DFT results

gaseous Si(OEt), name: ethoxosilicon; binary-encounter-Bethe (BEB) theory on Hartree-Fock orbitals with an ωB97M-V threshold (remark: not checked against measurements); k_ion (Maxwellian electrons, kBT = 2 eV): 1.1e-15 m³/s; k_ion (Maxwellian electrons, kBT = 3 eV): 5e-15 m³/s; k_ion (Maxwellian electrons, kBT = 5 eV): 2.1e-14 m³/s; k_ion (Maxwellian electrons, kBT = 10 eV): 8.5e-14 m³/s
gaseous Si(NMe2)(OMe)2, name: (dimethylamido)dimethoxosilicon; binary-encounter-Bethe (BEB) theory on Hartree-Fock orbitals with an ωB97M-V threshold (remark: not checked against measurements); k_ion (Maxwellian electrons, kBT = 2 eV): 6.3e-16 m³/s; k_ion (Maxwellian electrons, kBT = 3 eV): 3.8e-15 m³/s; k_ion (Maxwellian electrons, kBT = 5 eV): 2.3e-14 m³/s; k_ion (Maxwellian electrons, kBT = 10 eV): 1.2e-13 m³/s
gaseous Mo(CO)5(N2), name: pentacarbonyl(dinitrogen)molybdenum; binary-encounter-Bethe (BEB) theory on Hartree-Fock orbitals with an ωB97M-V threshold (remark: not checked against measurements; its ionization threshold is unsure; Hartree-Fock's electronic state may differ from DFT's); k_ion (Maxwellian electrons, kBT = 2 eV): 9e-16 m³/s; k_ion (Maxwellian electrons, kBT = 3 eV): 5.1e-15 m³/s; k_ion (Maxwellian electrons, kBT = 5 eV): 2.6e-14 m³/s; k_ion (Maxwellian electrons, kBT = 10 eV): 1.2e-13 m³/s
gaseous MoCl4(OtBu), name: (tert-butoxo)tetrachloromolybdenum; binary-encounter-Bethe (BEB) theory on Hartree-Fock orbitals with an ωB97M-V threshold (remark: not checked against measurements; its ionization threshold is unsure; Hartree-Fock's electronic state may differ from DFT's); k_ion (Maxwellian electrons, kBT = 2 eV): 4.1e-16 m³/s; k_ion (Maxwellian electrons, kBT = 3 eV): 3.9e-15 m³/s; k_ion (Maxwellian electrons, kBT = 5 eV): 2.9e-14 m³/s; k_ion (Maxwellian electrons, kBT = 10 eV): 1.7e-13 m³/s
gaseous SiH2(CO), name: carbonyldihydridosilicon; binary-encounter-Bethe (BEB) theory on Hartree-Fock orbitals with an ωB97M-V threshold (remark: not checked against measurements); k_ion (Maxwellian electrons, kBT = 2 eV): 3.7e-16 m³/s; k_ion (Maxwellian electrons, kBT = 3 eV): 2.4e-15 m³/s; k_ion (Maxwellian electrons, kBT = 5 eV): 1.2e-14 m³/s; k_ion (Maxwellian electrons, kBT = 10 eV): 5.5e-14 m³/s
gaseous GeCl(NH2)3, name: triaminochlorogermane; binary-encounter-Bethe (BEB) theory on Hartree-Fock orbitals with an ωB97M-V threshold (remark: not checked against measurements); k_ion (Maxwellian electrons, kBT = 2 eV): 2.5e-16 m³/s; k_ion (Maxwellian electrons, kBT = 3 eV): 2.3e-15 m³/s; k_ion (Maxwellian electrons, kBT = 5 eV): 1.6e-14 m³/s; k_ion (Maxwellian electrons, kBT = 10 eV): 8.7e-14 m³/s
gaseous GeMe3(NMe2), name: (dimethylamino)trimethylgermane; binary-encounter-Bethe (BEB) theory on Hartree-Fock orbitals with an ωB97M-V threshold (remark: not checked against measurements); k_ion (Maxwellian electrons, kBT = 2 eV): 6.1e-16 m³/s; k_ion (Maxwellian electrons, kBT = 3 eV): 4.2e-15 m³/s; k_ion (Maxwellian electrons, kBT = 5 eV): 2.6e-14 m³/s; k_ion (Maxwellian electrons, kBT = 10 eV): 1.4e-13 m³/s
gaseous GeS2, name: germanium disulfide; binary-encounter-Bethe (BEB) theory on Hartree-Fock orbitals with an ωB97M-V threshold (remark: not checked against measurements); k_ion (Maxwellian electrons, kBT = 2 eV): 4.1e-16 m³/s; k_ion (Maxwellian electrons, kBT = 3 eV): 3.2e-15 m³/s; k_ion (Maxwellian electrons, kBT = 5 eV): 1.9e-14 m³/s; k_ion (Maxwellian electrons, kBT = 10 eV): 8.8e-14 m³/s
gaseous GaH2(NEtMe), name: (ethylmethylamido)dihydridogallium; binary-encounter-Bethe (BEB) theory on Hartree-Fock orbitals with an ωB97M-V threshold (remark: not checked against measurements); k_ion (Maxwellian electrons, kBT = 2 eV): 4.5e-16 m³/s; k_ion (Maxwellian electrons, kBT = 3 eV): 3.1e-15 m³/s; k_ion (Maxwellian electrons, kBT = 5 eV): 1.9e-14 m³/s; k_ion (Maxwellian electrons, kBT = 10 eV): 9.7e-14 m³/s
gaseous CH2FBr, name: bromofluoromethane; binary-encounter-Bethe (BEB) theory on Hartree-Fock orbitals with an ωB97M-V threshold (remark: not checked against measurements); k_ion (Maxwellian electrons, kBT = 2 eV): 1.5e-16 m³/s; k_ion (Maxwellian electrons, kBT = 3 eV): 1.3e-15 m³/s; k_ion (Maxwellian electrons, kBT = 5 eV): 8.9e-15 m³/s; k_ion (Maxwellian electrons, kBT = 10 eV): 4.7e-14 m³/s
gaseous Ru(CO)4(NMe3), name: tetracarbonyl(trimethylamine)ruthenium; binary-encounter-Bethe (BEB) theory on Hartree-Fock orbitals with an ωB97M-V threshold (remark: not checked against measurements; Hartree-Fock's electronic state may differ from DFT's); k_ion (Maxwellian electrons, kBT = 2 eV): 1e-15 m³/s; k_ion (Maxwellian electrons, kBT = 3 eV): 5.7e-15 m³/s; k_ion (Maxwellian electrons, kBT = 5 eV): 3.1e-14 m³/s; k_ion (Maxwellian electrons, kBT = 10 eV): 1.6e-13 m³/s
gaseous WOBr, name: bromooxotungsten; binary-encounter-Bethe (BEB) theory on Hartree-Fock orbitals with an ωB97M-V threshold (remark: not checked against measurements; Hartree-Fock's electronic state may differ from DFT's); k_ion (Maxwellian electrons, kBT = 2 eV): 2.8e-16 m³/s; k_ion (Maxwellian electrons, kBT = 3 eV): 2.2e-15 m³/s; k_ion (Maxwellian electrons, kBT = 5 eV): 1.4e-14 m³/s; k_ion (Maxwellian electrons, kBT = 10 eV): 7.1e-14 m³/s
gaseous TaF5(NCMe), name: (acetonitrile)pentafluorotantalum; binary-encounter-Bethe (BEB) theory on Hartree-Fock orbitals with an ωB97M-V threshold (remark: not checked against measurements; its ionization threshold is unsure; Hartree-Fock's electronic state may differ from DFT's); k_ion (Maxwellian electrons, kBT = 2 eV): 3.2e-17 m³/s; k_ion (Maxwellian electrons, kBT = 3 eV): 5.3e-16 m³/s; k_ion (Maxwellian electrons, kBT = 5 eV): 6.3e-15 m³/s; k_ion (Maxwellian electrons, kBT = 10 eV): 5.3e-14 m³/s
gaseous MoO2H2, name: dihydridodioxomolybdenum; binary-encounter-Bethe (BEB) theory on Hartree-Fock orbitals with an ωB97M-V threshold (remark: not checked against measurements; Hartree-Fock's electronic state may differ from DFT's); k_ion (Maxwellian electrons, kBT = 2 eV): 5.7e-17 m³/s; k_ion (Maxwellian electrons, kBT = 3 eV): 7e-16 m³/s; k_ion (Maxwellian electrons, kBT = 5 eV): 6.2e-15 m³/s; k_ion (Maxwellian electrons, kBT = 10 eV): 4e-14 m³/s
gaseous TaO2H, name: hydridodioxotantalum; binary-encounter-Bethe (BEB) theory on Hartree-Fock orbitals with an ωB97M-V threshold (remark: not checked against measurements; Hartree-Fock's electronic state may differ from DFT's); k_ion (Maxwellian electrons, kBT = 2 eV): 1.1e-16 m³/s; k_ion (Maxwellian electrons, kBT = 3 eV): 1.1e-15 m³/s; k_ion (Maxwellian electrons, kBT = 5 eV): 8.6e-15 m³/s; k_ion (Maxwellian electrons, kBT = 10 eV): 4.8e-14 m³/s
gaseous HfCp2Me2, name: bis(cyclopentadienyl)dimethylhafnium; binary-encounter-Bethe (BEB) theory on Hartree-Fock orbitals with an ωB97M-V threshold (remark: not checked against measurements; its ionization threshold is unsure; Hartree-Fock's electronic state may differ from DFT's); k_ion (Maxwellian electrons, kBT = 2 eV): 1.2e-15 m³/s; k_ion (Maxwellian electrons, kBT = 3 eV): 8.2e-15 m³/s; k_ion (Maxwellian electrons, kBT = 5 eV): 4.7e-14 m³/s; k_ion (Maxwellian electrons, kBT = 10 eV): 2.3e-13 m³/s